Calculated properties

Compound & Symmetry & System & Theory & Result \\
\hline
orthorhombic Al1 Ca1 Ga1 & Pnma & wavelength: 260, thickness: 10 & r²SCAN & color coordinate b* -4; CIELAB chroma 4; planar-surface αs 43 %; visible light transmittance of a film 10 nm thick 14 %; width of the hyperbolic energy window 0.00 eV; absolute reflectance anisotropy between polarizations at 260 nm 5 points \\
trigonal Na1 Nb3 S6 & P-31m & wavelength: 555, thickness: 200 & r²SCAN & color coordinate b* -10; CIELAB chroma 11; planar-surface αs 68 %; visible light transmittance of a film 200 nm thick 4 %; width of the hyperbolic energy window 0.42 eV; absolute reflectance anisotropy between polarizations at 555 nm 6 points \\
tetragonal Nb5 Ta1 Te4 & P4/mmm & wavelength: 633, thickness: 10 & r2SCAN+rVV10 & color coordinate b* 2; CIELAB chroma 2; planar-surface αs 48 %; visible light transmittance of a film 10 nm thick 28 %; width of the hyperbolic energy window 0.19 eV; absolute reflectance anisotropy between polarizations at 633 nm 10 points \\
orthorhombic C4 Cd1 Sr1 & Fmmm & wavelength: 450, thickness: 10 & r²SCAN & color coordinate b* 9; CIELAB chroma 9; planar-surface αs 45 %; visible light transmittance of a film 10 nm thick 54 %; width of the hyperbolic energy window 0.36 eV; absolute reflectance anisotropy between polarizations at 450 nm 29 points \\
HgNb3S6 & P-6m2 & wavelength: 555, thickness: 200 & GGA-PBEsol & color coordinate b* 0.00; CIELAB chroma 10; planar-surface αs 57 %; visible light transmittance of a film 200 nm thick 0.0 %; width of the hyperbolic energy window 0.00 eV; absolute reflectance anisotropy between polarizations at 555 nm 5 points \\
LiMg2Pt & Fm-3m & wavelength: 800, thickness: 10 & GGA-PBEsol & color coordinate b* 18; CIELAB chroma 19; planar-surface αs 25 %; visible light transmittance of a film 10 nm thick 44 %; width of the hyperbolic energy window 0.00 eV; absolute reflectance anisotropy between polarizations at 800 nm 0 points \\
tetragonal Ag1 Au2 Li1 & P4/mmm & wavelength: 633, thickness: 10 & GGA-PBEsol & color coordinate b* 21; CIELAB chroma 23; planar-surface αs 22 %; visible light transmittance of a film 10 nm thick 53 %; width of the hyperbolic energy window 0.00 eV; absolute reflectance anisotropy between polarizations at 633 nm 8 points \\
tetragonal Ca1 In2 Te1 & I4/mmm & wavelength: 633, thickness: 10 & GGA-PBEsol & color coordinate b* 3; CIELAB chroma 4; planar-surface αs 33 %; visible light transmittance of a film 10 nm thick 21 %; width of the hyperbolic energy window 0.00 eV; absolute reflectance anisotropy between polarizations at 633 nm 3 points \\